At the r2SCAN-D4/SMD//B3LYP-D4 level, hydrolytic Si–N scission mediated by aqueous H3PO4 in a Si(NH2)2(OH)-N(SiH3)2 cluster representing silicon nitride (3 further explicit waters, etchant at 1 mol/L, associative path) (remark: this method missed its lab check) shows a free energy of the seventh intermediate, an adduct, with respect to the isolated reactants at 25 °C of -15.9 kJ mol⁻¹, a Gibbs energy of the eighth transition state relative to the separated reactants (H transfer, 25 °C) of -2.0 kJ/mol, a Gibbs energy of the eighth intermediate relative to the separated reactants (adduct, 25 °C) of -35.3 kJ/mol, a Gibbs energy of the ninth transition state relative to the separated reactants (Si-N breaks, 25 °C) of -26.1 kJ/mol and a ΔG(separated reactants → product complex) at 25 °C of -84.5 kJ mol⁻¹.

At the PBE0-D3(BJ)/SMD//B3LYP-D4 level, H3PO4-assisted hydrolysis of the Si–N bond in the silicon oxynitride cluster model Si(OSiH3)(NH2)2-NHSiH3 in aqueous solution (3 further explicit waters, etchant at 1 mol/L, associative path) (remark: this method missed its lab check) shows a free energy of the seventh intermediate, an adduct, with respect to the isolated reactants at 25 °C of -14.2 kJ mol⁻¹, a Gibbs energy of the eighth transition state relative to the separated reactants (Si-N breaks, 25 °C) of 6.0 kJ/mol and a ΔG(separated reactants → product complex) at 25 °C of -75.5 kJ mol⁻¹.